Computed values

Calculations on La on Hf's site next to Ta on Hf's site in HfO2 (Pca21) (charge -3, spin 1/2, about C1 symmetry, nucleus: O with 4 Hf at 2.13 to 2.26 Å, 3.67 Å from the atom with the most spin) with HSE06 (remark: the electron may be partly the host's own) yield an isotropic ¹⁷O HFCC of -4.65 MHz, an anisotropic ¹⁷O hyperfine coupling constant b (A∥ = a + 2b) of -1.36 MHz, an eQV_zz/h at the ¹⁷O nucleus of -1.66 MHz, a nuclear quadrupole coupling asymmetry η of 0.56, a Voronoi spin population of the atom of 0.019 electrons and a spin-up minus spin-down s occupation in the atom's PAW sphere of 0.001 electrons.